r2SCAN+D3(BJ) predicts that a two-dimensional structure of chromium silicon tritelluride (CrSiTe3) [R-3, #148] (N = 2 layers) has an ionization potential of 5.20 eV.

DFT (PBEsol) predicts that a (10-11) slab of dilithium hexafluorozirconate (Li2ZrF6) [P-31m, #162] (d_slab = 6.3 Å) has an ionization potential of 9.85 eV.

r2SCAN meta-GGA predicts that a (10-11) slab of Sn3As2S6 [P-3, #147] (d_slab = 13.2 Å) has an ionization potential of 4.81 eV.

vdW-DF-C09 predicts that a (010) slab of Li2TlCl3 [Immm, #71] (d_slab = 7.7 Å) has an ionization potential of 6.06 eV.

HSE06 hybrid DFT gives the (100) surface of Sr2In2O5 [C2/m] (14.4 Å film) an ionization potential of 4.65 eV.

r2SCAN meta-GGA gives a (11-20) slab of Ba2SnTe3 [P-3m1, #164] (d_slab = 11.9 Å) an ionization potential of 3.87 eV.

DFT (PBEsol) gives a (100) slab of Ag2AsSe3 [Imm2, #44] (d_slab = 9.1 Å) an ionization potential of 5.23 eV.

HSE06 hybrid DFT predicts that a (001)-oriented slab of HfSnO4 (around 10 Å in thickness, indices relative to the ordered structure's axes, outermost O exchanged for S) has an ionization potential of 7.30 eV.

HSE06+D3 gives a two-dimensional structure of HfSn2S6 [P-31m, #162] (N = 2 layers) an ionization potential of 7.52 eV.

WC gives a (11-20) slab of B3P2As [P3m1, #156] (d_slab = 8.1 Å) an ionization potential of 5.37 eV.

GAM gives a sheet of ZrS2 an ionization potential of 6.58 eV.

r2SCAN meta-GGA predicts that a (11-20) slab of InAsF6 [R-3, #148] (d_slab = 7.6 Å) has an ionization potential of 7.95 eV.

HSE06 hybrid DFT predicts that the (010) surface of Pb5SSe3Te [Cm] (8.7 Å film) has an ionization potential of 5.04 eV.

r2SCAN meta-GGA predicts that a two-dimensional structure of Bi2In2Sb2Te9 [Cm, #8] (1 layer thick) (remark: doubtful) has an ionization potential of 5.22 eV.

r2SCAN meta-GGA gives the (001) surface of InAlTe3 [P21/c] (11.1 Å film) an ionization potential of 5.45 eV.

HLE16 predicts that a (101) slab of scheelite strontium tungsten oxide [I4_1/a, #88] (d_slab = 14.8 Å) has an ionization potential of 7.42 eV.

r2SCAN meta-GGA gives substitutional tin on the lead site (SnPb) in a sheet of CaPb2O2Cl2 (substituted fraction x = 1/10) (remark: doubtful) an ionization potential of 6.07 eV.

r2SCAN meta-GGA predicts that the (010) surface of InGa3N2Sb2 [Cm] (3.8 Å film) has an ionization potential of 5.30 eV.

r2SCAN meta-GGA gives Mo substituting for W (next to 2 Se and 4 Te) in a sheet of W2SeTe3 (1 in 12) (remark: doubtful) an ionization potential of 5.09 eV.

HSE06 hybrid DFT gives a two-dimensional structure of tin(II) oxide (SnO) [Pca2_1, #29] (1 layer thick) an ionization potential of 5.91 eV. As measured, SnO (P4/nmm) has an ionisation energy of 4.65 eV (film, p-type, measured in air, photoelectron spectroscopy in air).

rSCAN predicts that the (11-20) surface of CuH [P63mc] (8.5 Å film) has an ionization potential of 4.69 eV.

HISS+SOC gives the (010) surface of In5AsSb4 [Cm] (6.8 Å film) an ionization potential of 5.14 eV.

DFT-LDA predicts that a (110) slab of SrAuBi [F-43m, #216] (d_slab = 5.0 Å) has an ionization potential of 2.74 eV.

r2SCAN meta-GGA gives a (100) slab of Pb4SnSe2Te3 [I4mm, #107] (d_slab = 8.9 Å) an ionization potential of 4.62 eV.

EV93 gives the (010) surface of HgZn3SSe3 [Cm] (4.0 Å film) an ionization potential of 5.41 eV.

HSE12 gives a (111)-oriented slab of Cs2ThI6 (around 14 Å in thickness, indices relative to the ordered structure's axes, outermost I exchanged for Cl) an ionization potential of 6.43 eV.

DFT (PBEsol) predicts that a (110) slab of indium orthoniobate (InNbO4) [C2/m, #12] (d_slab = 11.1 Å) has an ionization potential of 6.98 eV.

DFT (PBEsol) predicts that a (010) slab of ordered PbS0.6Te0.4 [R-3m, #166] (d_slab = 8.7 Å) has an ionization potential of 4.64 eV.

HSEsol gives a (010) slab of PbCdOCl2 [P2_1/c, #14] (d_slab = 12.0 Å) an ionization potential of 7.88 eV.

DFT-LDA predicts that a (110)-oriented slab of Cs2RbScF6 (ca. 13 Å thick, in the ordered crystal's own setting) has an ionization potential of 7.33 eV.

r2SCAN meta-GGA gives the (001) surface of SrIn2I4 [C2/m] (16.4 Å film) an ionization potential of 5.66 eV.

HISS predicts that a (100) slab of HfSnGe2O8 [Imm2, #44] (d_slab = 9.8 Å) has an ionization potential of 8.84 eV.